DFT results

- CrI3 (R-3), sheet, 1 layer: HSE06+D3(BJ) E_vac − E_CBM 4.47 eV